Computed values

According to r2SCAN meta-GGA, Ag₃(AsF₆)Br₂ (space group C2/m, No. 12) has a cell volume per atom of 18.1 A^3/atom.
According to r2SCAN+rVV10, Cs₂CeI₆ (space group Fm3̄m, No. 225) has a cell volume per atom of 45.8 A^3/atom.
According to r2SCAN meta-GGA, Hf(SeO3)2 (space group P21/c) has a cell volume per atom of 15.7 A^3/atom.
At the r2SCAN+U level, Sr₃Sn₂VO₉ (space group C2/m, No. 12) shows a cell volume per atom of 12.8 A^3/atom.
At the r2SCAN meta-GGA level, La₂TiP₂N₆ (space group R3̄m, No. 166) shows a cell volume per atom of 12.7 A^3/atom.
At the r2SCAN meta-GGA level, Ba2AgAu3Zn4 (space group P-4m2) shows a cell volume per atom of 22.7 A^3/atom.
According to r2SCAN meta-GGA, Sm₂PuN₄ (space group Pbam, No. 55) has a cell volume per atom of 14.7 A^3/atom.
According to r2SCAN meta-GGA, ScZr2NiCu2Ga3 (space group Amm2) has a cell volume per atom of 15.9 A^3/atom.
At the r2SCAN+rVV10 level, Ra2Cu2NpSe5 (space group C2/m) shows a cell volume per atom of 26.9 A^3/atom.
At the r2SCAN+rVV10 level, Cs₃Pm₂SmTe₆ (space group C2/m, No. 12) shows a cell volume per atom of 40.4 A^3/atom.
At the r2SCAN+U level, Tm₂V₂O₇ (space group Fd3̄m, No. 227) shows a cell volume per atom of 11.0 A^3/atom.
According to r2SCAN+rVV10, La₄PBr₅ (space group C2/m, No. 12) has a cell volume per atom of 32.4 A^3/atom.